r2SCAN run on orthorhombic V2Rh5Si in Pbam, (010) surface finished: surface energy = 2.41 J/m^2
r2SCAN run on orthorhombic FeGaGe in Fddd, (010) surface finished: surface energy = 1.07 J/m^2